compound & symmetry & case & method & result \\
\hline
Sc$_{5}$Si$_{3}$ & P6$_{3}$/mcm & - & optB88-vdW & density of states within about 0.4 eV of the Fermi level 0.708 states/eV per atom \\
Cu$_{2}$AuGeTe$_{4}$ & I-42m & neutral germanium interstitial (Ge$_\text{i}$), 32-atom cell & r²SCAN+SOC & density of states within about 0.4 eV of the Fermi level 0.294 states/eV per atom \\
HfNi3 & Pmmn & - & HISS & density of states within about 0.4 eV of the Fermi level 0.285 states/eV per atom \\
Zr3CuAl3Ge2 & P-62m & neutral Al vacancy, 27-atom cell & DFT (PBEsol) & density of states within about 0.4 eV of the Fermi level 0.530 states/eV per atom \\
AlTi$_{2}$ & P-62m & neutral titanium-site vacancy (V$_\text{Ti}$) (next to 6 Al and 6 Ti), 36-atom cell & DFT-LDA & density of states within about 0.4 eV of the Fermi level 0.998 states/eV per atom \\
Cr$_{5}$V$_{3}$ & Cmmm & neutral chromium-site vacancy (v$_\text{Cr}$) (site 1 of 3), 32-atom cell & r2SCAN meta-GGA & density of states within about 0.4 eV of the Fermi level 0.887 states/eV per atom \\
MgMnRh2 & P4/mmm & Fe substituting for Mn, 1 in 8 & DFT (PBEsol) & density of states within about 0.4 eV of the Fermi level 0.667 states/eV per atom; spin polarisation near the Fermi level -5.33 %; net spin moment of the cell 0.359 μB; largest spin moment on one atom 3.389 μB \\
PtMg$_{2}$Sr & R3m & magnesium-site indium (In$_\text{Mg}$) (site 2 of 2), 6.25% In & HSE06 hybrid DFT & density of states within about 0.4 eV of the Fermi level 0.474 states/eV per atom \\
Ni$_{4}$IrLa$_{2}$Sb$_{3}$ & P-4m2 & - & DFT (PBEsol) & density of states within about 0.4 eV of the Fermi level 0.893 states/eV per atom \\
Ga$_{4}$N$_{3}$As & Cm & - & HSE06 hybrid DFT & density of states within about 0.4 eV of the Fermi level 0.039 states/eV per atom \\
TiS (titanium monosulphide) & P-6m2 & sulfur-site carbon (C$_\text{S}$), 1 in 27 & r2SCAN meta-GGA & density of states within about 0.4 eV of the Fermi level 0.401 states/eV per atom \\
Mo$_{2}$W$_{3}$TaN$_{6}$ & P3m1 & neutral nitrogen-site vacancy (V$_\text{N}$) (site 3 of 6), 48-atom cell & HSE06 hybrid DFT & density of states within about 0.4 eV of the Fermi level 0.501 states/eV per atom \\